Computed values

We ran r²SCAN on LuPd₂Si₂ [I4/mmm] and found that its energy of formation is -0.92 eV per atom. We ran r²SCAN+SOC on Au2InGaSe4 [I-42m] and found that its energy of formation is -0.35 eV per atom. When BaCF [C2/m] is calculated with SevenNet-l3i5 (machine-learned potential), the energy of formation is -1.98 eV per atom. When PbSn₂ZnS₄ [Cm] is calculated with GGA-PBEsol, the energy of formation is -0.53 eV per atom. When Ti₄GaPb [P-6m2] is calculated with GGA-PBEsol, the energy of formation is -0.24 eV per atom. When SnSSe [P2₁/m] is calculated with r²SCAN (remark: doubtful: it includes the strain energy of another functional's geometry), the energy of formation is -0.47 eV per atom. In experiments on V2N (P-31m), the formation enthalpy is -264.5 kJ/mol, or -0.9138 eV/atom (298 K). We ran LDA on β-V2N [P-31m] (remark: doubtful: it includes the strain energy of another functional's geometry) and found that its energy of formation is -1.27 eV per atom. We ran HSE on CaScCu₂Ge₂ [P-3m1] and found that its energy of formation is -0.61 eV per atom.